Computed values

compound & symmetry & system & theory & near-Fermi-level density of states (DOS, window half-width ≈ 0.4 eV) [states/eV per atom] \\
\hline
W3MoS4Te4 & Pm & neutral interstitial hydrogen atom, 24-atom cell & DFT (PBE) & 0.291 \\
Pt3PdGe2Si2 & Pm & aluminum substituting for germanium (next to 2 Ge, 2 Pd and 4 Pt), 12.5% Al & SCAN & 0.251 \\
rock-salt ZrN & Fm-3m & - & DFT (PBEsol) & 0.321 \\
VNb2CN2 & P-6m2 & bismuth substituting for vanadium, 1 in 4 & DFT (PBEsol) & 0.471 \\
SnGe2 & Cm & - & DFT (PBEsol) & 0.092 \\
In2Ga2P3Bi & Cm & - & DFT (r2SCAN) & 0.075 \\
LaB4C2 & P4/mmm & - & DFT (r2SCAN) & 0.246 \\
Hf4ZrTiN6 & C2/m & - & DFT (PBE) & 0.337 \\
NbMoPd2Si2 & Pmn21 & - & DFT (PBE) & 0.577 \\
HfTi7Si8 & Pm & zirconium substituting for titanium (site 7 of 7), 1 in 14 & r2SCAN+D3(BJ) & 0.361 \\
NiAs-type PtSn & P63/mmc & neutral Sn-on-Pt antisite, 32-atom cell & DFT (PBE) & 0.414 \\
Li & Im-3m & La substituting for Li, 1 in 54 & DFT (PBE) & 0.532 \\
SnPbSi4C5Ge & Cm & - & PBE+D3(BJ) & 0.061 \\
Al2NP & R-3m & - & DFT (r2SCAN) & 0.166 \\
Ni4AuCuSn2 & R-3m & neutral Ni vacancy (next to 1 Au, 3 Cu, 6 Ni and 4 Sn), 32-atom cell & r2SCAN+rVV10 & 0.487 \\
TiCoGe2Si2 & R3m & - & DFT (PBE) & 0.398 \\